DFT (r2SCAN) predicts that a Ga atom (bonded to 5 O; 3.85 Å from the defect) at an O vacancy holding one H (charge +1; as H on metal; the missing O was bonded to 2 In and 2 Ga; nearest metals Ga at 1.9 Å, In at 2.2 Å, Ga at 2.6 Å, In at 2.8 Å and In at 3.5 Å) in a-InGaZnO4 model prepared by cooling at 270 K/ps (remark: not checked against measurements; a learned potential made the glass; without the cell's charged background, about 0.2 eV higher per unit of positive charge; with the core hole its sign may differ) has an initial-state chemical shift of the Ga 1s binding energy from its mean in the defect-free film of 0.07 eV and a Ga 1s binding energy shift in the initial-state approximation, relative to the same atom without the defect of 0.14 eV.